Compound, Case, Functional, Remark, Mean energy of the second-lowest majority-spin Ce f level in the conduction band (above the valence band edge) [eV], Bottom of the second-lowest majority-spin Ce f level in the conduction band (above the valence band edge) [eV], Top of the second-lowest majority-spin Ce f level in the conduction band (above the valence band edge) [eV], Filling of the second-lowest majority-spin Ce f level in the conduction band [%], Share on Ce of the second-lowest majority-spin Ce f level in the conduction band [%]
cubic In₂O₃ (space group Ia-3) in which Ce replaces 3.12% of the In atoms (9.5×10²⁰ cm⁻³), "periodic supercell, dopant charge state q = 0, site next to 6 O, undoped r2SCAN cell parameters, site point group 2, SOC not included", r2SCAN meta-GGA, "not checked against measurements; another form is close in energy, and other methods may prefer it; dopant states pin the Fermi level, so the carrier count is an estimate", 3.61, 3.38, 3.77, 0.0, 91
R3m-phase InGaZnO₄ doped on the In site at Ce/(Ce + In) = 11.1 at.% (1.4×10²¹ Ce atoms/cm³), "gallium and zinc occupying different crystal layers, neutral dopant superlattice, r2SCAN cell parameters of the undoped host, SOC excluded", TASK on r²SCAN geometries, "not checked against measurements; dopant states pin the Fermi level, so the carrier count is an estimate", 4.63, 4.49, 4.80, 0.0, 92
Pmc21 MgZnO₂ doped with 2.6×10^21 cm^-3 Ce on Mg sites (12.5% substitution), "ordered alloy, neutral dopants in a periodic supercell, undoped r2SCAN lattice parameters, without SOC", TASK on r²SCAN geometries, not checked against measurements, 5.78, 5.39, 7.02, 0.0, 91
R3m-phase InGaZnO₄ doped on the Zn site at Ce/(Ce + Zn) = 11.1 at.% (1.4×10²¹ Ce atoms/cm³), "gallium and zinc occupying different crystal layers, neutral dopant superlattice, r2SCAN cell parameters of the undoped host, SOC excluded", TASK on r²SCAN geometries, not checked against measurements, 5.02, 4.58, 5.35, 0.0, 87